Simulation summary

According to HISS, O vacancy with added S near the amorphous Al2O3/amorphous InGaZnO4 interface (in the amorphous Al2O3, 2.0 Å away from interface 1) (remark: one site in one model; a metastable level in HSE06; the same calculation in HSE06 missed its lab check) has an Et − Ev (+1/0), a-InGaZnO4 of 1.59 eV.

At the TASK level, interstitial-type O defect near the boundary of non-crystalline SiO2 on non-crystalline InGaZnO4 (3.0 Å from interface 2 in a-InGaZnO4, coordinated by 1 In and 1 O in the +1 charge state and by 3 In in the -2 charge state) (remark: one site in one model; includes a wider rearrangement of the stack; not converged with the cell's size; its depth differs with its charge; the same calculation in HSE06 missed its lab check) shows an Et − Ev (0/-2), a-InGaZnO4 of 1.36 eV.